Calculated properties

rev-vdW-DF2 run on low-cristobalite SiO₂(101) (single-silanol coverage: 4.9 nm⁻²), band of the bend of OH bonded to Hf (mixed with the torsion of OH bonded to Si; one mode per cell) at the reacting site after the step Hf-O-H* + ZrCl4 → Hf-O-ZrCl3* + HCl (earlier: HfCl4 binds at O-H and loses Cl as HCl, then H2O replaces the grafted group's Cl with OH, releasing HCl (three times)), 1.6 nm² cell (remark: not checked against measurements; the product may have lower forms) finished: infrared band strength per cell for out-of-plane polarisation = 6.3 km/mol
DFT (PBEsol) run on 2×1-reconstructed (100) face of silicon with one hydrogen atom chemisorbed on every dimer atom, band of the antisymmetric deformation of CH3 bonded to C (12 modes per cell) at the reacting site after the step Si-H* + Mo(NtBu)2(NMe2)2 → Si-Mo(NtBu)2(NMe2)* + HNMe2, 1.2 nm² cell (remark: not checked against measurements; the product may have lower forms) finished: infrared band strength per cell for out-of-plane polarisation = 12 km/mol
DFT (PBEsol) run on β-Si₃N₄(0001) (NH₂: 6.0 nm⁻², NH: 6.0 nm⁻²), band of the Hf-N stretch of NH2 bonded to Hf (one mode per cell) at the reacting site before the step N-Hf(NH2)(NEtMe)2* + NH3 → N-Hf(NH2)2(NEtMe)* + HNEtMe (earlier: Hf(NEtMe)4 binds at N-H and loses NEtMe as HNEtMe, then NH3 replaces the grafted group's NEtMe with NH2, releasing HNEtMe), 1.5 nm² cell (remark: not checked against measurements; less sure, as it couples to atoms that were held) finished: infrared band strength per cell for out-of-plane polarisation = 0.5 km/mol
DFT (PBEsol) run on hydroxylated (1̄11) surface of monoclinic HfO₂ with 2.3 terminal OH/nm² and 2.3 bridging OH/nm², band of the antisymmetric deformation of CH3 bonded to C (4 modes per cell) at the reacting site after the step O-H* + GaEt3 → O-GaEt2* + C2H6, 1.3 nm² cell (remark: not checked against measurements; the product may have lower forms; rough, from few k-points) finished: in-plane infrared intensity I_x + I_y per cell = 17 km/mol
r2SCAN+rVV10 run on bare ruthenium (0001) substrate, band of the antisymmetric deformation of CH3 bonded to C (mixed with the umbrella of CH3 bonded to C; the 3rd highest in wavenumber of 3 such; one mode per cell) at the reacting site after the step Cu(acac)2 → Cu(acac)* + acac*, 1.0 nm² cell (remark: not checked against measurements; the product may have lower forms) finished: infrared band strength per cell for out-of-plane polarisation = 1.8 km/mol
r2SCAN+rVV10 run on bare molybdenum (110) substrate, band of the C-O stretch of O bonded to C and three Mo (one mode per cell) at the reacting site after the step W(CO)6 → W(CO)5* + CO*, 1.1 nm² cell (remark: not checked against measurements; the product may have lower forms) finished: infrared band strength per cell for out-of-plane polarisation = 0.1 km/mol
r2SCAN+rVV10 run on InGaZnO₄ (amorphous, surface OH: 6.9 nm⁻²), band of the bend of OH bonded to Al (one mode per cell) at the reacting site after the step O-AlMe(OiPr)* + H2O → O-Al(OH)(OiPr)* + CH4 (earlier: AlMe2(OiPr) monomer binds at O-H and loses Me as CH4), 1.2 nm² cell (remark: not checked against measurements; one small patch, and a learned potential made the glass; the product may have lower forms) finished: infrared band strength per cell for out-of-plane polarisation = 110 km/mol
r2SCAN+rVV10 run on bare W(110), band of the skeletal bend at C bonded to Mo and O (mixed with the skeletal bend at Mo bonded to five C and four W; 4 modes per cell) at the reacting site after the step Mo(CO)6 → Mo(CO)5* + CO*, 1.1 nm² cell (remark: not checked against measurements; the product may have lower forms) finished: infrared band strength per cell for out-of-plane polarisation = 19 km/mol
r2SCAN+rVV10 run on bare Ir(111), band of the antisymmetric Ti-N stretch of N bonded to two C, Ir and Ti (mixed with the skeletal bend at N bonded to two C, Ir and Ti; one mode per cell) at the reacting site after the step Ti(NMe2)4 → Ti(NMe2)3* + NMe2*, 1.0 nm² cell (remark: not checked against measurements; the product may have lower forms) finished: infrared band strength per cell for out-of-plane polarisation = 0.2 km/mol